Calculated properties

Nb2O5 (P-1), Sn substituting for Nb, 1 in 8 by SOGGA11 (remark: doubtful: it includes the strain energy of another functional's geometry) => substitution energy 6.0 eV
WAlO4 (C2/m), (110) surface plane, 4.8 Å slab by r²SCAN+rVV10 => surface energy 1.7 J/m²
Ti2CoNiSi2 (Pmc21), (010) surface, 6.9 Å film by DFT-r2SCAN => work function 3.8 eV
monoclinic WO3 (P21/c), Y substituting for W (site 2 of 2), 1 in 8 by DSH => computed gap between filled and empty levels 2.919 eV, net spin moment of the cell 3 μB, largest spin moment on one atom 0.810 μB
TaNbMoP3 (Amm2), neutral Ta-on-Mo antisite, 30-atom supercell by DFT-r2SCAN => density of states within about 0.4 eV of the Fermi level 0.287 states/eV per atom
MgSc5Zn4 (P4/mmm), Ta substituting for Sc (site 3 of 3), 1 in 20 by DFT-PBEsol => substitution energy 1.5 eV
HgSnBi2 (Fm-3m), (110) surface plane, 10.8 Å slab by WC (remark: doubtful: it includes the strain energy of another functional's geometry) => surface energy 0.5 J/m²
wurtz-stannite AgCd2GaS4, Ge on the S site (site 1 of 3), 1 out of 16 by DFT-PBEsol => computed gap between filled and empty levels 0.213 eV